Calculated properties

an O vacancy near the SiO2/polar-Al0.25Ga0.75N interfaces (4.7 Å into amorphous SiO2 from interface 2 (N face, (000-1), of Al0.25Ga0.75N), site bonded to 2 Si) was studied in HISS (remark: one site in one model; shallow levels aren't counted; its rebonding leaves an atom further out short of a bond), where its preferred charge state in the p-type limit (Fermi level at the Al0.25Ga0.75N VBM) equals 2 e and its most stable defect charge when the Fermi energy is at the bottom of the Al0.25Ga0.75N conduction band equals 0.00 e.

the reaction Ru(C6H6)(tmm)* + O* → Ru(cyclo[CCHCHCHCHCH])(tmm)* + OH* on Ru(0001) precovered with 10.1 O per nm² (1.59 nm² cell, tmm: trimethylenemethane) was studied in rev-vdW-DF2 (remark: this method missed its lab check on clean surfaces' barriers; only an estimate, as no saddle converged), where its activation energy Ea (reference: reactants adsorbed separately) equals 1.21 eV.

An In atom (bonded to 5 O at 2.06 to 2.25 Å) in amorphous In-Ga oxide (In:Ga = 3:1) (defect-free, quenched sample 6) was studied in LAK on r2SCAN geometries (remark: such values missed their lab check, which had only other elements; a learned potential made the glass), where its quadrupole coupling constant C_Q of ¹¹⁵In equals 226 MHz.

Within r2SCAN, a Si₂Ge≡Ge• centre near the SiO2/relaxed Si0.5Ge0.5(001) interface (0.9 Å into the Si0.5Ge0.5 from interface 1, total charge 0, reaction: Ge-H → H in one of that atom's back bonds) (remark: one path at one site in one model; the same calculation in HSE06 missed its lab check) is found to have a forward activation energy of 1.56 eV.

An In atom (bonded to 5 O at 2.06 to 2.25 Å) in amorphous In-Zn oxide (In:Zn = 1:3) (defect-free, quenched sample 7) was studied in LAK on r2SCAN geometries (remark: such values missed their lab check, which had only other elements; a learned potential made the glass; the sign means little, as η is near 1), where its quadrupole coupling constant C_Q of ¹¹⁵In equals -104 MHz.

Within optB88-vdW//rev-vdW-DF2, the ALD surface step MoO2I2* + B* → MoO2I* + BI* on Mo(110) with 23.2 nm⁻² of preadsorbed B (surface cell area 1.12 nm²) (remark: the same calculation in rev-vdW-DF2 missed its lab check on clean surfaces' barriers; the path may rise further; only an estimate, as no saddle converged) is found to have an activation energy Ea (reference: reactants adsorbed separately) of 0.73 eV.

Within HSE06, a Si vacancy near the interface of nitrided SiO2 on the polar faces of 4H-SiC (0.6 Å into the 4H-SiC from interface 1, the Si face, (0001), of 4H-SiC against nitrided SiO2, at a site bonded to 3 C + 1 N) (remark: one site in one model; the defect moves or rebonds away from this site) is found to have a net spin moment of the cell at charge +1 of 1 Bohr magnetons, a minimum cross-vacancy N-C distance, q = +1 of 1.48 Å and a maximum Hirshfeld spin moment on a single atom (C), charge state +1 of 0.51 Bohr magnetons.

Within DD-RSH-CAM, an interstitial Ti atom (Ti_i) in ordered Ga0.875Al0.125As [F-43m] (atomically ordered alloy) (remark: a lower state may be missing; this method missed its lab check on levels) is found to have a spectral width of the emission at room temperature (e⁻ capture, initial q = +2) of 0.21 eV.

gaseous LaBr2(NH2) (name: amidodibromolanthanum) was studied in binary-encounter-Bethe (BEB) theory on G0W0 levels//ωB97X-D3(BJ) (remark: not checked against measurements), where its total electron-impact ionization cross section Q_ion(70 eV) equals 17.6 Å², its total electron-impact ionization cross section Q_ion(100 eV) equals 16.5 Å², its total electron-impact ionization cross section Q_ion(200 eV) equals 12.4 Å², its total electron-impact ionization cross section Q_ion(500 eV) equals 6.99 Å² and its total electron-impact ionization cross section Q_ion(1000 eV) equals 4.17 Å².

a dangling-bond center P2O≡In• near the interface between Al2O3 and an In-terminated InP(001) substrate (0.4 Å into the InP from interface 2, the lower cation-terminated (001) face of InP against Al2O3, total charge +1, reaction: In-H + H in a bond of the channel → bare In + H2) was studied in HISS (remark: one path at one site in one model; the atom ends bonded to another, not bare; the bonds that change differ from those named; not checked against measurements), where its energy of the reaction end point, taking the isolated charge-neutral dangling bond plus H2(g) plus a hole at the InP VBM as zero equals -1.81 eV.

Within r2SCAN on HSE06 geometries, Ge-site Mn (Mn_Ge) in rutile germanium oxide (charge 0, spin 3/2, about D2h symmetry, nucleus: Mn with 6 O at 1.88 to 1.91 Å, part of the defect and with the most spin) (remark: transition-metal guests' couplings missed their lab check; the orbital term is left out, and may be large) is found to have an isotropic hyperfine constant a of ⁵⁵Mn of -108 MHz and a dipolar part T of the ⁵⁵Mn hyperfine interaction (A∥ = a_iso + 2T) of 4.87 MHz.

Within r2SCAN+rVV10, a loss peak (mostly the N-H stretch of hydrogen-bonded NH2 bonded to Hf and Si) in the infrared difference spectrum (after less before, reacting groups only, field normal to the surface, 20 cm-1 line width) of the step N-HfCl3* + N2H4 → N-HfCl2(NHNH2)* + HCl (earlier: HfCl4 binds at N-H and loses Cl as HCl) on β-Si3N4(0001) with 6.0 NH2 and 6.0 NH per nm² (1.5 nm² cell) (remark: such values missed their lab check in r2SCAN+rVV10; the product may have lower forms) is found to have a band position (harmonic approximation) of 3320 cm⁻¹.

Within r2SCAN, the Ti–C complex (Ti_In–C_O) in cubic indium sesquioxide (charge state +1, at the In site coordinated by 6 O at 2.13–2.23 Å) (remark: such values missed their lab check, which had only other elements) is found to have an initial-state ΔBE(In 3d) w.r.t. perfect crystal (one atom at r = 3.0 Å from defect center, 3rd highest value of 3 site types at this r) of 0.01 eV, an initial-state In 3d core-level binding energy shift relative to the pristine crystal for an atom 3.0 Å from the defect center (2nd highest value among 3 inequivalent site types at that distance) of 0.14 eV, an In 3d binding energy shift from the defect-free crystal in the initial-state approximation, for one atom 3.0 Å from the defect centre (highest value of 3 site types at this distance) of 0.62 eV, an In 3d XPS binding energy shift from the pristine host (initial-state approximation, one atom 3.7 Å away from the defect center) of 0.48 eV, an In 3d XPS binding energy shift from the pristine host (initial-state approximation, one atom 3.8 Å away from the defect center) of 0.44 eV and an In 3d XPS binding energy shift from the pristine host (initial-state approximation, one atom 3.9 Å away from the defect center) of 0.59 eV.

The reaction Mg-O-H* + SiH3(NiPr2) → Mg-O-SiH3* + HNiPr2 (next cycle's ligand exchange; following O-H* + MgCp2 → O-Mg(C5H5)* + CpH and then O-Mg(C5H5)* + H2O → O-Mg(OH)* + CpH; the grafted Mg is bonded to two O and one OH of the surface) on α-cristobalite SiO2(101) at a hydroxyl coverage of 4.9 nm⁻² (one OH per silanol Si) (1.63 nm² supercell) was studied in r2SCAN+rVV10 (remark: the reference surface relaxed to a lower form; the starting fragment isn't quite the equation's; the surface rearranged as it relaxed), where its Δμ⊥ per cell after the step vs. the surface before it (positive outward, any gas product removed) equals -0.18 e Å.

The Ti–Sc complex (Ti_Hf–Sc_Hf) in o-hafnium dioxide [Pca21] (charge 0, spin 1/2, about C1 symmetry, nucleus: Hf with 7 O at 2.02 to 2.30 Å, 2.3 Å from the atom with the most spin) was studied in HSE06 (remark: a lower, rearranged state exists; the electron may be partly the host's own), where its Voronoi spin population of the atom equals -0.010 electrons, its l = 1 component of the spin population in the atom's PAW sphere equals -0.001 electrons and its Nd↑ − Nd↓ in the atom's PAW sphere equals -0.010 electrons.

The reaction Ge-Se + HF → Ge-F + H-Se of one molecule with one Ge-Se bond in amorphous-phase GeSe (one Ge–Se–Ge linkage of 113° picked for low TS energy, reacting bond 2.37 Å, with 2 Se and 2 Ge on the attacked Ge and 2 Ge on the leaving Se) was studied in rev-vdW-DF2 on r2SCAN+rVV10 geometries (remark: not checked against measurements; a learned potential made the glass), where its insertion energy of the intact molecule from the gas phase to a site beside the bond in the empty glass equals -0.34 eV.

a shorted capacitor of polar (Pca21) Hf0.5Zr0.5O2 (111) between Re(0001) electrodes (6 cation planes thick, ordered alloy, hcp Re strained to fit the film, abrupt single-domain model, polarization counted from cubic fluorite) was studied in PBEsol on r2SCAN+rVV10 geometries (remark: not checked against measurements), where its normal component of the electric field within the film (negative if directed against the polarisation) equals 1.0 MV/cm.

Within transition-state theory with Eckart tunneling on ωB97M-V//ωB97X-D3(BJ), the protolytic elimination of HBr from W(NH2)2Br3 + NH3 to form W(NH2)3Br2 in the gas phase (remark: this method missed its lab check on rates; strong spin-orbit coupling is left out) is found to have a log₁₀ of the rate coefficient in cm³ molecule⁻¹ s⁻¹ at 100 °C in the high-pressure limit of -15.0, a log₁₀ of the rate coefficient in cm³ molecule⁻¹ s⁻¹ at 200 °C in the high-pressure limit of -14.7, a log₁₀ of the rate coefficient in cm³ molecule⁻¹ s⁻¹ at 300 °C in the high-pressure limit of -14.4 and a log₁₀ of the rate coefficient in cm³ molecule⁻¹ s⁻¹ at 400 °C in the high-pressure limit of -14.3.

Within r2SCAN, NbN [Fm-3m] (under a constant hydrostatic tension of 2 GPa, in tension along [100], other stresses relaxed, stress and strain counted from the hydrostatic state) (remark: in r2SCAN the structure is unstable, or nearly so, even before it's strained) is found to have a strain enthalpy at 1% tensile strain of 2.0 meV atom⁻¹, a strain enthalpy at 2.5% tensile strain of 11.6 meV atom⁻¹, a strain enthalpy at 5% tensile strain of 40.6 meV atom⁻¹, a strain enthalpy at 7.5% tensile strain of 79.8 meV atom⁻¹, a strain enthalpy at 10% tensile strain of 124.3 meV atom⁻¹ and a strain enthalpy at 12.5% tensile strain of 170.9 meV atom⁻¹.

A neutral Te atom on Si's site in clean Si(001)-2x1 with its in-plane lattice constant changed by +3.0% (2.51 nm² surface cell) was studied in r2SCAN+rVV10, where its average length of the Te–host bonds in the third atomic layer, directly beneath a dimer row equals 2.62 Å and its mean Te–host bond length in the ninth atomic layer equals 2.68 Å.

[VO(H2O)5]²⁺ + C3H2O4²⁻ = [VO(C3H2O4)(H2O)3] + 2 H2O (aqueous) (ligand, in any protonation state: malonate) was studied in ωB97M-V/C-PCM//B3LYP-D4 with no outer waters (remark: the same calculation in ωB97M-V/SMD missed its lab check), where its log₁₀ K_bind (25 °C) equals 33.3.

Within G₀W₀@r2SCAN + r2SCAN relaxation energies, Al-site Re (Re_Al) in ordered Ga0.125Al0.875N [Cm] (ordered alloy, Wyckoff position 4b, coordinated by 4 N at an average distance of 1.89 Å) (remark: spin-orbit coupling matters here, and is left out; less sure for a partly filled d or f shell; the host's gap may be too narrow; not converged with the cell's size; not checked against measurements) is found to have an E(+/0) - E_VBM of 3.56 eV.

An O atom (bonded to 2 Ga and 1 Zn; 3.39 Å from the defect) at interstitial H (charge -1; as a hydroxyl; nearest metals Ga at 2.5 Å, Ga at 2.7 Å, Ga at 3.1 Å, Ga at 3.3 Å and Ga at 3.3 Å) in amorphous gallium zinc oxide with an atomic Ga:Zn ratio of 2:1 was studied in r2SCAN (remark: such values missed their lab check; a learned potential made the glass; metals trap two of the electrons; includes a lasting rearrangement of the glass), where its ¹⁷O quadrupolar coupling constant C_Q equals 5.42 MHz and its quadrupole asymmetry parameter η equals 0.74.

a single Ta atom adsorbed on Zr(0001) was studied in PBEsol (remark: the same calculation in r2SCAN+rVV10 missed its lab check on barriers; the search for paths was incomplete), where its lowest hopping diffusion barrier equals 0.206 eV and its barrier for replacement of a surface-layer atom by the adatom (exchange process) equals 0.395 eV.